Simulation summary

We ran PBEsol on r²SCAN geometries on the recoil ejection of H from the surface of silicon (111) terminated by hydrogen on each top silicon atom, then given 3.5 more hydrogen atoms per nm² (outermost H coordinated to 1 Si of the surface, kicked straight out along the normal, lateral cell area 1.15 nm², 0 K) (remark: the same calculation in r2SCAN missed its lab check on differences between elements' cohesive energies) and found that its frozen-atom removal energy (to take neutral H far away with every atom frozen) is 3.65 eV. When the recoil ejection of HfF2 from the surface of fluorinated monoclinic HfO<sub>2</sub>(001) with 7.6 bridging F per nm² (collective kick of the HfF<sub>2</sub> unit (shared ligands in) along the surface normal, outward, 4 Hf–O and 2 F–Hf bonds to the surface, Hf at −1.13 Å relative to the highest atom, 1.06 nm² cell, 0 K) is calculated with r²SCAN (remark: not checked against measurements), the frozen-atom removal energy (to take neutral HfF2 far away with every atom frozen) is 17.64 eV. When the recoil ejection of H from the surface of H/Mo(110) at a coverage of 7.2 atoms/nm² (PKA: outermost H with 3 H–Mo bonds to the surface, direction: outward normal, cell: 0.84 nm², temperature: 0 K) is calculated with RPBE on r²SCAN geometries (remark: the same calculation in r2SCAN missed its lab check on differences between elements' cohesive energies), the frozen-atom removal energy (to take neutral H far away with every atom frozen) is 2.95 eV. We ran r²SCAN on the recoil ejection of Pt from the surface of uncovered Pt(110) substrate (surface-normal outward recoil of the topmost Pt (7 Pt-Pt bonds to the surface), lateral cell 0.87 nm², 0 K) (remark: this method missed its lab check on differences between elements' cohesive energies; r2SCAN probably overstates the slab's magnetism) and found that its frozen-atom removal energy (to take neutral Pt far away with every atom frozen) is 6.08 eV. We ran r²SCAN+rVV10 on r²SCAN geometries on the recoil ejection of Br from the surface of p(2×2)-reconstructed Ge(100) slab (initially adsorbate-free, tilted dimers) with Br added at a surface density of 4.7 nm⁻² (outermost Br coordinated to 1 Ge of the surface, kicked straight out along the normal, lateral cell area 1.28 nm², 0 K) (remark: the same calculation in r2SCAN missed its lab check on differences between elements' cohesive energies) and found that its frozen-atom removal energy (to take neutral Br far away with every atom frozen) is 3.19 eV. We ran r²SCAN on the recoil ejection of CuN from the surface of N/Cu(111) at a coverage of 4.6 atoms/nm² (outward normal recoil on the CuN moiety as a whole, bridging ligands shared with neighbours included, surface coordination 8 Cu-Cu/1 Cu-N/3 N-Cu, Cu 0.27 Å down from the highest atom, 0.66 nm² surface cell, 0 K) (remark: this method missed its lab check on differences between elements' cohesive energies) and found that its frozen-atom removal energy (to take neutral CuN far away with every atom frozen) is 7.08 eV. We ran r²SCAN on the recoil ejection of H from the surface of H/W(110) at a coverage of 21.2 atoms/nm² (PKA: outermost H with 2 H–W bonds to the surface, direction: outward normal, cell: 0.85 nm², temperature: 0 K) (remark: this method missed its lab check on differences between elements' cohesive energies) and found that its frozen-atom removal energy (to take neutral H far away with every atom frozen) is 2.88 eV. We ran HSE06 on r²SCAN geometries on the recoil ejection of SO from the surface of monolayer MoS<sub>2</sub> decorated with O at 8.6 per nm² (entire SO fragment knocked perpendicularly away from the surface, initially held by 2 S–O bonds with its S atom 3.25 Å lower than the highest atom, lateral cell area 1.40 nm², 0 K) (remark: not checked against measurements) and found that its frozen-atom removal energy (to take neutral SO far away with every atom frozen) is 5.03 eV. When the recoil ejection of NH2 from the surface of GaN(10-10), with one NH2 on each top Ga and one H on each top N (kick along the outward normal to the group NH2 as a whole, which has 1 N-Ga bond to the surface and whose N lies 0.73 Å below the highest atom, 0.99 nm² cell at 0 K) is calculated with HSE06 on r²SCAN geometries (remark: not checked against measurements), the frozen-atom removal energy (to take neutral NH2 far away with every atom frozen) is 3.92 eV. We ran RPBE on r²SCAN geometries on the recoil ejection of AlCl2 from the surface of reconstructed a-Al2O3 surface with OH, where Cl has displaced OH at 5.4 per square nanometre (outward momentum normal to the surface imparted to the entire AlCl2 moiety, attached via 2 Al–O bonds with its Al lying 1.77 Å beneath the topmost atom, 1.11 nm² simulation cell, 0 K) (remark: not checked against measurements; a learned potential made the glass) and found that its frozen-atom removal energy (to take neutral AlCl2 far away with every atom frozen) is 6.51 eV. When the recoil ejection of ZnF from the surface of initially bare wurtzite ZnO(10-10), then modified (O replaced by 2 F: 6.0 per nm²) (kick along the outward normal to the group ZnF as a whole with ligands that it shared with its neighbours, which has 1 Zn-O, 2 Zn-F and 1 F-Zn bonds to the surface and whose Zn lies 0.75 Å below the highest atom, 1.34 nm² cell at 0 K) is calculated with r²SCAN+rVV10 on r²SCAN geometries (remark: not checked against measurements), the frozen-atom removal energy (to take neutral ZnF far away with every atom frozen) is 8.63 eV. When the recoil ejection of TiCl2 from the surface of initially bare TiN(100), then modified (N replaced by 3 Cl: 2.8 per nm²) (kick along the outward normal to the group TiCl2 as a whole with ligands that it shared with its neighbours, which has 3 Ti-N and 5 Cl-Ti bonds to the surface and whose Ti lies 2.69 Å below the highest atom, 0.71 nm² cell at 0 K) is calculated with PBEsol on r²SCAN geometries (remark: not checked against measurements), the frozen-atom removal energy (to take neutral TiCl2 far away with every atom frozen) is 10.18 eV.